We ran PBEsol+D3(BJ) on Ga3AlSe2S2 (P3m1) (+2.4% uniaxial strain along [1-100]) and found that its theoretical energy band gap is 1.19 eV.

When Ag2ZnSiSSe3 (Cm) (+2.4% biaxial strain in the (001) plane) is calculated with PET-OMAD-S (machine-learned potential), the E_strain is 6.557 meV/atom and the avg. in-plane stress (+ = tension) is 1.972 GPa.

When LaAgSbF (P4/nmm) (-3% uniaxial strain along [001]) is calculated with r²SCAN, the mean transverse strain ε_trans is 1.000 %.

When Al2B5N4P3 (R3m) is calculated with rev-vdW-DF2, the formation energy is -0.50 eV per atom.